Computed values

Q: What does r2SCAN give for ScZr2AlC (scandium zirconium aluminum carbide) (P4/mmm)?
A: The Zr quadrupolar coupling magnitude is 106 MHz, the highest nuclear quadrupole resonance frequency of zirconium is 31.7 MHz, the electric field gradient V_zz at Al is -0.13 ×10²¹ V/m², the aluminum electric field gradient (EFG) asymmetry parameter is 0.00, the Al quadrupolar coupling magnitude is 0.466 MHz and the highest nuclear quadrupole resonance frequency of aluminum is 0.140 MHz.

Task: estimate the r2SCAN result for Co6Pt12Cu (R-3).
Answer: Cu quadrupolar coupling magnitude 3.89 MHz and highest nuclear quadrupole resonance frequency of copper 1.94 MHz

Q: What does r2SCAN give for Sr2BiSbO6 (Pn-3)?
A: The Sb quadrupolar coupling magnitude is 1.82 MHz, the highest nuclear quadrupole resonance frequency of antimony is 0.547 MHz, the electric field gradient V_zz at O is 8.71 ×10²¹ V/m², the oxygen electric field gradient (EFG) asymmetry parameter is 0.16, the O quadrupolar coupling magnitude is 5.39 MHz and the highest nuclear quadrupole resonance frequency of oxygen is 1.61 MHz.

Task: estimate the r2SCAN result for NbNiPt6 intermetallic (Fmmm).
Answer: Ni quadrupolar coupling magnitude 16.3 MHz and highest nuclear quadrupole resonance frequency of nickel 8.24 MHz

Q: What does r²SCAN+U give for BaCrF5 (C2/c)?
A: The Cr quadrupolar coupling magnitude is 25.7 MHz and the highest nuclear quadrupole resonance frequency of chromium is 14.1 MHz.

Task: estimate the r2SCAN result for Hf2NbGa2 intermetallic (P4/mbm).
Answer: Nb quadrupolar coupling magnitude 49.5 MHz, highest nuclear quadrupole resonance frequency of niobium 8.25 MHz, electric field gradient V_zz at Ga -3.84 ×10²¹ V/m², gallium electric field gradient (EFG) asymmetry parameter 0.49, Ga quadrupolar coupling magnitude 15.9 MHz and highest nuclear quadrupole resonance frequency of gallium 8.24 MHz

Q: What does r2SCAN give for Ba2HoReO6 (barium holmium rhenium oxide) (Fm-3m)?
A: The O quadrupolar coupling magnitude is 1.38 MHz and the highest nuclear quadrupole resonance frequency of oxygen is 0.412 MHz.

Task: estimate the r2SCAN result for TiNbMoPd intermetallic (P4mm).
Answer: Nb quadrupolar coupling magnitude 30.5 MHz, highest nuclear quadrupole resonance frequency of niobium 5.08 MHz, electric field gradient V_zz at Mo 6.72 ×10²¹ V/m², molybdenum electric field gradient (EFG) asymmetry parameter 0.00, Mo quadrupolar coupling magnitude 3.57 MHz and highest nuclear quadrupole resonance frequency of molybdenum 1.07 MHz

Task: estimate the r²SCAN+rVV10 result for CuC10N2H8Cl4 (P-1).
Answer: Cu quadrupolar coupling magnitude 52.5 MHz and highest nuclear quadrupole resonance frequency of copper 26.3 MHz

Q: What does r²SCAN+rVV10 give for Na3GdI3Br3 (R3)?
A: The I quadrupolar coupling magnitude is 215 MHz, the highest nuclear quadrupole resonance frequency of iodine is 58.8 MHz, the electric field gradient V_zz at Br is 8.62 ×10²¹ V/m², the bromine electric field gradient (EFG) asymmetry parameter is 0.94, the Br quadrupolar coupling magnitude is 64.3 MHz and the highest nuclear quadrupole resonance frequency of bromine is 36.6 MHz.

Q: What does r2SCAN give for Ti2MnFe3 intermetallic (R-3m)?
A: The Mn quadrupolar coupling magnitude is 46.4 MHz, the highest nuclear quadrupole resonance frequency of manganese is 13.9 MHz, the electric field gradient V_zz at Fe is -6.67 ×10²¹ V/m² and the iron electric field gradient (EFG) asymmetry parameter is 0.09.

Task: estimate the r2SCAN result for Li2TaO3 (lithium tantalum oxide) (Immm).
Answer: Ta quadrupolar coupling magnitude 385 MHz and highest nuclear quadrupole resonance frequency of tantalum 82.2 MHz

Q: What does r²SCAN+rVV10 give for C12H12N10O10S2Zn (P-1)?
A: The S quadrupolar coupling magnitude is 12.6 MHz and the highest nuclear quadrupole resonance frequency of sulfur is 6.51 MHz.

Task: estimate the r2SCAN result for Sc4Pd2CuIn (R-3m).
Answer: Cu quadrupolar coupling magnitude 6.56 MHz, highest nuclear quadrupole resonance frequency of copper 3.28 MHz, electric field gradient V_zz at In -2.19 ×10²¹ V/m², indium electric field gradient (EFG) asymmetry parameter 0.00, In quadrupolar coupling magnitude 40.8 MHz and highest nuclear quadrupole resonance frequency of indium 6.80 MHz

Q: What does r2SCAN give for Zr2CuGe (zirconium copper germanide) (P2_1/m)?
A: The Ge quadrupolar coupling magnitude is 4.13 MHz and the highest nuclear quadrupole resonance frequency of germanium is 0.675 MHz.

Q: What does r2SCAN give for FrPO2N2H4 (P4_32_12)?
A: The O quadrupolar coupling magnitude is 4.67 MHz, the highest nuclear quadrupole resonance frequency of oxygen is 1.39 MHz, the electric field gradient V_zz at N is -7.61 ×10²¹ V/m², the nitrogen electric field gradient (EFG) asymmetry parameter is 0.14, the N quadrupolar coupling magnitude is 3.76 MHz and the highest nuclear quadrupole resonance frequency of nitrogen is 2.95 MHz.